DFT results

tetragonal Zr₅SbAs₂ [I4/mcm] was studied in r2SCAN, where its minimum zirconium–arsenic bond distance d_min equals 2.74 Å and its minimum zirconium–antimony bond distance d_min equals 3.01 Å.